PBE0-D3(BJ) on r²SCAN+rVV10 geometries predicts that one N2 molecule in Y2O3 (amorphous) (at one cell's bottleneck, in a ring of 4 Y and 4 O atoms, centred 1.33 Å from the nearest atom of the undisturbed glass, closest contact N to O 2.00 Å) (remark: not checked against measurements; a learned potential made the glass; bonds of the glass change; the gas is partly an ion, which semilocal DFT favours; a lower path may be missing; counted from a lower form of the glass) has an overall diffusion barrier along the optimal minimum-energy path (MEP) through the glass, referenced to the lowest-energy site of 3.22 eV. rev-vdW-DF2 on r²SCAN+rVV10 geometries gives one He atom in Ta3N5 (amorphous) (at one cell's bottleneck, in a ring of 4 Ta and 4 N atoms, centred 1.66 Å from the nearest atom of the undisturbed glass, closest contact He to N 1.94 Å) (remark: not checked against measurements; a learned potential made the glass; counted from a lower form of the glass) an overall diffusion barrier along the optimal minimum-energy path (MEP) through the glass, referenced to the lowest-energy site of 1.63 eV.